Simulation summary

Heusler TiFe₂Sn (110) surface, 4.2 Å film
functional: DFT-PBE
remark: doubtful
density of states within about 0.2 eV of the Fermi level: 1.580 states/eV per atom

AgZn3 (P-6m2), (11-20) surface, 4.3 Å film
functional: DFT-PBE
remark: doubtful
density of states within about 0.2 eV of the Fermi level: 0.436 states/eV per atom

TaW3 (Fm-3m)
functional: DFT-PBE
density of states within about 0.2 eV of the Fermi level: 0.389 states/eV per atom
mean Fermi velocity: 7.671 10⁵ m/s

Rh₃Si₂ (0001) surface (P-3m1), 5.0 Å film
functional: DFT-PBE
density of states within about 0.2 eV of the Fermi level: 0.576 states/eV per atom

Si2CGe (P-4m2), (100) surface, 15.6 Å film
functional: DFT-r2SCAN
density of states within about 0.2 eV of the Fermi level: 0.104 states/eV per atom

bcc Nb
functional: DFT-PBE
density of states within about 0.2 eV of the Fermi level: 1.473 states/eV per atom
mean Fermi velocity: 5.745 10⁵ m/s

alpha-TiO (C2/m), (100) surface, 5.3 Å film
functional: DFT-r2SCAN
density of states within about 0.2 eV of the Fermi level: 0.570 states/eV per atom

CoCuAl₂ (010) surface (Cmmm), 9.8 Å film
functional: DFT (LDA)
density of states within about 0.2 eV of the Fermi level: 0.783 states/eV per atom

o-ZrRuP (010) surface, 3.9 Å film
functional: DFT-r2SCAN
density of states within about 0.2 eV of the Fermi level: 0.745 states/eV per atom

Fe₄Co (110) surface (I4/m), 9.0 Å film
functional: BLYP
density of states within about 0.2 eV of the Fermi level: 0.765 states/eV per atom
spin polarisation near the Fermi level: -55.24 %
largest spin moment on one atom: 3.047 μB

breithauptite (NiSb) (P6₃/mmc), (10-10) surface, 10.2 Å film
functional: DFT-PBEsol
density of states within about 0.2 eV of the Fermi level: 0.638 states/eV per atom

D019 NbCo₃ (0001) surface, 4.1 Å film
functional: rSCAN
density of states within about 0.2 eV of the Fermi level: 1.765 states/eV per atom